First-principles data

chlorine on the Al sublattice at the Σ3 (112)[1$\bar{1}$0] symmetric tilt grain boundary in NiAl with the CsCl structure, 4.98 at/nm² of solute; LAK + Landauer transport (remark: the same calculation in r2SCAN missed its lab check on pure metals' clean boundaries; the solute changed the boundary's structure; may not be converged); segregation-induced change in GB specific resistance 0.931 fΩ m²; AR 1.24 fΩ m²; R̄ 56.4 %; Landauer conductance divided by cross-sectional area 0.4556 ×10¹⁵ S/m²
O at the Σ11 (113)[1$\bar{1}$0] symmetric tilt grain boundary in fcc Rh, interstitial dopant, areal concentration 8.35×10¹⁸ m⁻²; PBEsol + Landauer transport (remark: the same calculation in r2SCAN missed its lab check on pure metals' clean boundaries); segregation-induced change in GB specific resistance 0.268 fΩ m²; AR 0.470 fΩ m²; R̄ 52.4 %; Landauer conductance divided by cross-sectional area 1.115 ×10¹⁵ S/m²
fcc Cu Σ9 (221)[1$\bar{1}$0] symmetrical tilt grain boundary containing Ta, substitutional at Cu site, 2.61 solute atoms/nm²; LAK + Landauer transport (remark: the same calculation in r2SCAN missed its lab check on pure metals' clean boundaries; may not be converged); segregation-induced change in GB specific resistance 0.546 fΩ m²; AR 0.800 fΩ m²; R̄ 47.7 %; Landauer conductance divided by cross-sectional area 0.5958 ×10¹⁵ S/m²
CsCl-type RuAl Σ5(310)[001] STGB decorated with O interstitials, 1.18 at/nm² of solute; LAK + Landauer transport (remark: the same calculation in r2SCAN missed its lab check on pure metals' clean boundaries); segregation-induced change in GB specific resistance 0.4 fΩ m²; AR 2.95 fΩ m²; R̄ 79.4 %; Landauer conductance divided by cross-sectional area 0.2686 ×10¹⁵ S/m²
ruthenium at the Σ5 [001](210) symmetrical tilt grain boundary in fcc iridium, substitutional at Ir site, 1.21 solute atoms/nm²; LAK + Landauer transport (remark: the same calculation in r2SCAN missed its lab check on pure metals' clean boundaries; the solute hardly binds there; the solute's site lies off the boundary plane; may not be converged); segregation-induced change in GB specific resistance 0.028 fΩ m²; AR 0.512 fΩ m²; R̄ 50.9 %; Landauer conductance divided by cross-sectional area 0.9934 ×10¹⁵ S/m²
O at an asymmetric GB (misorientation angle 77°, planes (9 $\bar{5}$ $\bar{4}$ $\bar{3}$)/($\bar{3}$ 8 $\bar{5}$ $\bar{7}$)) in Ru (hcp), minimum-energy arrangement found, solute density 8.69 atoms nm⁻²; LAK + Landauer transport (remark: the same calculation in r2SCAN missed its lab check on pure metals' clean boundaries; the solute changed the boundary's structure; a lower structure may exist); segregation-induced change in GB specific resistance 0.311 fΩ m²; AR 1.02 fΩ m²; average probability that an electron coming from the (9 $\bar{5}$ $\bar{4}$ $\bar{3}$) grain is reflected 60.5 %; average probability that an electron coming from the ($\bar{3}$ 8 $\bar{5}$ $\bar{7}$) grain is reflected 63.5 %; Landauer conductance divided by cross-sectional area 0.6057 ×10¹⁵ S/m²
C occupying Si sites at the (113) twin plane in C54 TiSi$_{2}$, 1.4 solutes/nm², a < b < c setting; r²SCAN + Landauer transport (remark: this method missed its lab check on pure metals' clean boundaries; may not be converged); segregation-induced change in GB specific resistance -0.030 fΩ m²; AR 1.64 fΩ m²; R̄ 49.7 %; Landauer conductance divided by cross-sectional area 0.3024 ×10¹⁵ S/m²
Cu at the Σ3 (111)[1$\bar{1}$0] symmetric tilt grain boundary in bcc Mo, substitutional at Mo site, 1.45 solute atoms/nm²; r²SCAN + Landauer transport (remark: this method missed its lab check on pure metals' clean boundaries; may not be converged); segregation-induced change in GB specific resistance 0.001 fΩ m²; AR 0.787 fΩ m²; R̄ 48.8 %; Landauer conductance divided by cross-sectional area 0.6197 ×10¹⁵ S/m²